Computed values

NbCl5(a) + H(a) → NbCl4(a) + HCl(a) on NbSi2(10-12) (Si-terminated) by rev-vdW-DF2 (remark: a lower path, on which other bonds change too, may exist) → length of the breaking Nb-Cl bond in the transition state 2.80 Å, Cl-H bond length in the transition state (forming bond) 1.57 Å, modulus of the imaginary harmonic frequency of the transition structure on a rigid slab 899 cm^-1, net QTAIM charge on the adsorbate in the transition state -0.95 e, change in forward activation energy on including zero-point energy -0.10 eV